Simulation summary

formula & theory & excited-state radiative lifetime [ns] \\
\hline
OV⁰ defect with two cap-site Ge atoms in cubic SiC strained by (+1.5%, +1.5%, −1.5%) & ΔSCF r2SCAN with transition dipole from the orbitals & 41.8 \\
neutral OV center in 3C-SiC with three Ge cap atoms under (+0.3, +0.3, +1.2)% strain & ΔSCF r2SCAN with transition dipole from the orbitals & 30.0 \\
C_B(-1,0) C_B(-1,1) C_B(0,0) C_B(0,1) C_N(-1,-1) C_N(-1,0) C_N(0,-1) C_N(0,0) defect complex in hBN & r2SCAN ΔSCF energy and orbital transition dipole, with a fixed refractive index & 3.29 \\
NV⁻ in diamond (ε = (−0.3, −0.3, 0)%) & ΔSCF r2SCAN with transition dipole from the orbitals & 20.0 \\